DFT results

crystal	space group	case	method	remark	result	measured
Mg2SnGeO6	#146	biaxial ε_∥ = +0.5%, (0001) plane	GGA-PBE	-	lattice parameter a 5.206 Å; cell parameter along the c axis 13.98 Å; ρ 5.101 g/cm3; average distance from each atom to its closest neighbor 1.982 Å; shortest Mg–X distance (X in the first shell) 2.041 Å; d_max from Mg to its first coordination shell 2.250 Å	-
CoF2	P42/mnm	-	r²SCAN	-	lattice parameter a 4.658 Å; cell parameter along the c axis 3.186 Å; ρ 4.657 g/cm3; average distance from each atom to its closest neighbor 2.001 Å; shortest Co–X distance (X in the first shell) 2.001 Å; d_max from Co to its first coordination shell 2.052 Å	a = 4.7, c = 3.19 Å (rutile), density 4.43 g/cm³
TiW	#65	[001] axis strained uniaxially by +3.6%	GGA-PBE	-	near-Fermi-level density of states (DOS, window half-width ≈ 0.2 eV) 1.492 states/eV per atom; ⟨v_F⟩ 3.774 10⁵ m/s; strain energy 12.04 meV/atom; uniaxial tensile stress (negative in compression) 6.926 GPa	-
TiTaCo2Al8	#44	-	PET-OMat-S (machine-learned potential)	-	bulk modulus K 124 GPa	-
Na2ScTa2O8	#123	-	GGA-PBE	-	ρ 4.845 g/cm3; average distance from each atom to its closest neighbor 2.220 Å; lattice parameter a 3.773 Å; cell parameter along the c axis 13.99 Å; ⟨d⟩ from the Na site to its 8 NNs 3.046 Å	-
Co3NiSi4	#146	+3% biaxial strain in (0001), no Poisson relaxation	GGA-PBE	-	average distance from each atom to its closest neighbor 2.358 Å; shortest Ni–X distance (X in the first shell) 2.356 Å; d_max from Ni to its first coordination shell 2.784 Å	-
TiSiC2	#8	-	TPSS	-	directionally averaged hole effective mass (harmonic mean) 0.844 m_0	-
TiPtS2Se2	#164	-	rev-vdW-DF2	-	calculated band-gap energy 0.00 eV	-
Rb2MgZnF6	#123	-	PET-MAD-S 1.6+D3(BJ) (machine-learned potential)	without LO-TO splitting	ω_max(Γ) 433 cm⁻¹	-
InSc2AlSe6	#146	-	MACE-MPA-0 (machine-learned potential)	-	bulk modulus K 61 GPa	-
InAlN2	P-4m2	on the lattice of GaAlN2	PET-MAD-S 1.6 (machine-learned potential)	-	bulk modulus K 318 GPa	-
Sn2HfZrO6	#160	-	SevenNet-0 (machine-learned potential)	-	bulk modulus K 94 GPa	-